DFT results

Ac6TaO12 (space group #148) was studied in DFT (r2SCAN), where its mean surface energy of the equilibrium shape equals 0.60 J/m², its share of the equilibrium shape on its main form of face equals 80 %, its flatness of the equilibrium shape equals 1, its elongation of the equilibrium shape equals 1.15, its sphericity of the equilibrium shape equals 0.84 and its formation energy of a 5 nm particle equals -3.366 eV per atom.
K3VSe4 (space group P212121) was studied in r2SCAN+rVV10, where its volume equals 30.9 Å³ per atom.
Within DFT (r2SCAN), Ti2CoRu2Si (space group P-3m1) is found to have a largest atomic moment of 1.26 μB, a magnetisation of 0.15 T, a size of the spin polarisation at Fermi level of 100 % and a lead of parallel spins over the best other order of 19 meV per magnetic atom.
Within r2SCAN+rVV10, CaBiO2Cl (space group #63) is found to have a density of 5.78 g/cm³, an energy above competing phases of 16 meV/atom and a cohesive energy of 4.63 eV/atom.